Calculated properties

rev-vdW-DF2 gives the dissociation step Rh(CH2CHCH2)(CO)2(ad) → Rh(CO)2(ad) + CH2CHCH2(ad) on Rh(211) precovered with 1.9 × 10¹⁴ CH2CHCH2/cm² (slab cell with a surface area of 1.07 nm²) (remark: the layer rearranges into a higher form than its reference, and a lower one may exist) a r(Rh···C) of the scissile bond in the transition structure of 2.17 Å, a magnitude of the TS imaginary frequency with the slab atoms held fixed of 70 cm⁻¹, a q_ads(TS), net Bader charge of -0.53 e and a zero-point energy contribution to the forward activation barrier of -0.03 eV.